DFT results

HSE06 run on w-aluminum nitride, defect pair of the N vacancy and a Li-on-Al substitution, charge -2, spin 1/2, about Cs symmetry, nucleus: Al with 3 N at 1.92 to 1.96 Å, 2.99 Å from the atom with the most spin, mean of 2 alike (remark: the isotropic part lacks core polarization) finished: isotropic ²⁷Al hyperfine coupling a = 85.2 MHz, axial ²⁷Al hyperfine coupling b (A∥ = a + 2b) = 13.7 MHz
PBEsol on HSE06 geometries run on theta-alumina, defect pair of interstitial H and a N-on-O substitution, charge -1, spin 1/2, on the O site with 3 Al at a mean 1.83 Å, about Cs symmetry, nucleus: Al with 6 O at 1.82 to 2.01 Å, 4.1 Å from the atom with the most spin, mean of 2 alike (remark: this charge is never the stable one; the isotropic part lacks core polarization) finished: isotropic ²⁷Al hyperfine coupling a = 53.0 MHz, axial ²⁷Al hyperfine coupling b (A∥ = a + 2b) = 0.95 MHz